Computed values

compound  symmetry  system  functional  remark  result  experimental value
rhombohedral Sc3InN4  R-3m  at 15 GPa  GGA-PBEsol  -  a-axis lattice constant 3.141 Å; c 30.41 Å; density ρ 5.861 g/cm³; nearest-neighbor distance averaged over all atoms 2.199 Å; shortest bond length from Sc to its first coordination sphere 2.180 Å; maximum distance from Sc to its first-shell neighbors 2.209 Å  -
orthorhombic Be3ZnO4  Amm2  -  GGA-PBE  -  enthalpy of formation -2.31 eV per atom  -
HfAsI  P3m1  +1% biaxial strain in the (0001) plane  PBE+D3(BJ)  -  computed band gap 1.25 eV  -
PtNiSi3  Pnma  -  GGA-PBE  -  a-axis lattice constant 15.10 Å; unit cell dimension b 3.191 Å; c 6.063 Å  -
rhombohedral Ge2ZrTiO6  R3m  -  GGA-PBEsol  -  m_h* (harmonic average over directions) 1.394 m_0  -
orthorhombic WMo2Si6  C222  -0.75% biaxial strain in the (010) plane  GGA-PBE  -  volume per atom 13.4 Å3/atom  -
tetragonal BaMn2Sb2  I4/mmm  +1.2% uniaxial strain along [110]  GGA-PBEsol  not the ground state  mean transverse strain ε_trans -0.449 %  -
rock-salt TiC  -  at 3 GPa  GGA-PBE  -  average DOS within approximately ±0.2 eV of the Fermi level 0.148 states/eV per atom  -
BaSrAu10  P6/mmm  -  r²SCAN  -  average DOS within approximately ±0.4 eV of the Fermi level 0.355 states/eV per atom  -
trigonal HfNbAlC  P-3m1  +1.5% uniaxial strain along [0001]  PET-MAD-S 1.6 (machine-learned potential)  -  strain energy 2.378 meV per atom; uniaxial tensile stress (negative in compression) 2.568 GPa  -
diamond cubic Si  Fd-3m  -  MACE-MPA-0 (machine-learned potential)  -  Voigt–Reuss–Hill shear modulus 49.18 GPa; Young's modulus E in the Hill approximation 124.0 GPa; C11 127.3 GPa; C12 65.87 GPa; C44 67.38 GPa; Poisson's ratio (Hill) 0.261  shear modulus = 67 GPa (polycrystal, 298 K), Young's modulus = 160 GPa (diamond), C11 = 165.6 GPa (300 K), C12 = 63.5 GPa (single crystal, fitted to measured unstressed surface wave velocities, acoustic microscopy SAW velocities), C44 = 79.59 GPa (diamond cubic, single crystal), Poisson's ratio = 0.22 (polycrystal, polysilicon)
rhombohedral Al2PAs  R3m  +2.4% biaxial strain in the (0001) plane  PET-OMat-S (machine-learned potential)  -  strain energy 12.74 meV per atom; mean in-plane normal stress in the tension-positive convention 3.715 GPa  -